Computed values

| Compound | Space group | Theory | Bulk modulus [GPa] |
|---|---|---|---|
| ScHf2AuN | P4/mmm, No. 123 | r²SCAN | 170 |
| CuAuGa2Se4 | I-42m, No. 121 | r²SCAN | 66 |
| Zr3Sb | I-4, No. 82 | r²SCAN | 110 |
| C7H8N4 | P21212, No. 18 | r2SCAN+rVV10 | 13 |